Crystal & Space group & Functional & Remark & Result \\
\hline
FrAs$_4$O$_6$I & P6/mmm, #191 & r2SCAN+rVV10 & - & nearest-neighbour bond length d(As–O) 1.81 angstrom; nearest-neighbour bond length d(Fr–O) 3.33 angstrom; nearest-neighbour bond length d(As–I) 3.63 angstrom \\
MnNi5Rh4 & C2/m & DFT-r2SCAN & - & saturation magnetic polarisation J$_s$ 1.01 T; spin polarization of the density of states at the Fermi level -27 % \\
RbGdTe$_2$O$_8$ & C2/c, #15 & DFT-r2SCAN & - & electric field gradient (EFG) V$_{zz}$ at rubidium nuclei 1.18 ×10²¹ V/m²; asymmetry parameter η of the Rb EFG tensor 0.70; magnitude of the Rb quadrupole coupling constant 3.80 MHz; maximum rubidium nuclear quadrupole resonance (NQR) frequency 2.05 MHz; electric field gradient (EFG) V$_{zz}$ at gadolinium nuclei 6.32 ×10²¹ V/m²; asymmetry parameter η of the Gd EFG tensor 0.75 \\
Ba$_2$SrMoO$_6$ & C2/m, #12 & DFT-r2SCAN & - & electric field gradient (EFG) V$_{zz}$ at barium nuclei -6.18 ×10²¹ V/m²; asymmetry parameter η of the Ba EFG tensor 0.81; magnitude of the Ba quadrupole coupling constant 35.2 MHz; maximum barium nuclear quadrupole resonance (NQR) frequency 19.5 MHz; electric field gradient (EFG) V$_{zz}$ at strontium nuclei -2.78 ×10²¹ V/m²; asymmetry parameter η of the Sr EFG tensor 0.52 \\
Rb2KVS4 & Pmmn & r2SCAN+rVV10 & - & calculated E$_{gap}$ 1.58 eV \\
CoRu4Ir4 & I4/mmm & DFT-r2SCAN & - & DOS at the Fermi level 0.89 per eV per atom \\
Pt6Ga2B & Fm-3m & DFT-r2SCAN & elastically unstable & density 16.7 g cm⁻³ \\
Cr$_5$RhIr$_6$ & Immm, #71 & DFT-r2SCAN & - & orbital-resolved DOS at E$_F$ for Cr 3d (eV⁻¹ per Cr atom) 0.79; orbital-resolved DOS at E$_F$ for Rh 4d (eV⁻¹ per Rh atom) 0.63; orbital-resolved DOS at E$_F$ for Ir 5d (eV⁻¹ per Ir atom) 0.67 \\